{"compound": "wurtzite aluminium nitride", "space_group": "P63mc, hexagonal", "system": "Y replacing Al adjacent to an Al vacancy defect, charge 0, spin 3/2, about Cs symmetry, nucleus: N with 3 Al at 1.87 to 1.89 Å, with the most spin, mean of 2 alike", "method": "DD-PBE0 on HSE06 geometries", "¹⁴N Fermi contact hyperfine constant [MHz]": 9.46, "¹⁴N anisotropic hyperfine constant b (A∥ = a + 2b) [MHz]": 12.3, "¹⁴N nuclear quadrupole coupling constant [MHz]": 5.43, "Voronoi atomic spin population ρ [electrons]": 0.821}